crystal; system; method; Bader charge of K [e]; shortest K-S distance [Å]
one K atom on a perfect, vacancy-free 1H-MoS2 ML sheet (freestanding); at its final position after adsorption; r2SCAN+rVV10; 0.90; 3.10